Simulation summary

the Lu2CoRu3 (0001) surface (R-3m) (alt. termination) was studied in r²SCAN, where its surface energy γ equals 2.1 J/m².
Within r2SCAN+rVV10, the In2SbAs (112) surface (P-4m2) is found to have a surface energy γ of 0.6 J/m².
Within r²SCAN, the Ag24TeS7F8 (01-12) surface (R3) is found to have a surface energy γ of 0.3 J/m².
Within r²SCAN, the AlB2-type tantalum diboride (10-11) surface (P6/mmm) is found to have a surface energy γ of 1.5 J/m².
the MgHg2Se2S (310) surface (Cmc21) was studied in r2SCAN+rVV10, where its surface energy γ equals 0.4 J/m².
Within r²SCAN, the NaYSi4 (101) surface (I-4m2) is found to have a surface energy γ of 0.7 J/m².
the HfTiW4 (211) surface (F-43m) was studied in PBEsol, where its surface energy γ equals 3.3 J/m².
the Cd2ZnTe3 (010) surface (Cc) was studied in r2SCAN+rVV10, where its surface energy γ equals 0.4 J/m².
the Pt3TlAs (201) surface (P4/nmm) was studied in r2SCAN+rVV10, where its surface energy γ equals 0.9 J/m².
Within r2SCAN+rVV10, the CaRhBi (101) surface (Pnma) is found to have a surface energy γ of 0.9 J/m².
The (201) surface of BaPtAuSn2 (P4/nmm) was studied in r²SCAN, where its surface energy γ equals 0.8 J/m².
Within PBEsol, the Ca2Pd4As3 (107) surface (I-4m2) is found to have a surface energy γ of 0.9 J/m².
Within r²SCAN, the Ba6Au3Sb (10-2) surface (P21/m) is found to have a surface energy γ of 0.4 J/m².
the HfZr2Rh3 (110) surface (Immm) was studied in r2SCAN+rVV10, where its surface energy γ equals 2.2 J/m².
Within r²SCAN, the Ti5NbC3 (010) surface (C2/m) is found to have a surface energy γ of 2.6 J/m².
Within r²SCAN, a (114) slab of Nb5Si3 (pentaniobium trisilicide) (I4/mcm) is found to have a surface energy γ of 2.6 J/m².
Within r2SCAN+rVV10, the (114) surface of TiV2Mo (Immm) is found to have a surface energy γ of 2.8 J/m².
Within r²SCAN, the CuHg8Zn7O16 (11-2) surface (C2/m) (remark: may be polar) is found to have a surface energy γ of 0.9 J/m².
Within r²SCAN, the ZrSi2-type LuGe2 (111) surface is found to have a surface energy γ of 0.9 J/m².
Within r²SCAN, the Hf2TlN (10-10) surface (P63/mmc) is found to have a surface energy γ of 1.4 J/m².
the α-germanium monotelluride (01-12) surface (R3m) was studied in r²SCAN, where its surface energy γ equals 0.2 J/m².
the LiLa12Ag3Ge4S28 (11-22) surface (P3) was studied in r²SCAN, where its surface energy γ equals 0.7 J/m².
the TiCu3 (110) surface (Fm-3m) was studied in r2SCAN+rVV10, where its surface energy γ equals 2.2 J/m².
Within r²SCAN, the Fe5Ir (010) surface (Cmmm) is found to have a surface energy γ of 2.5 J/m².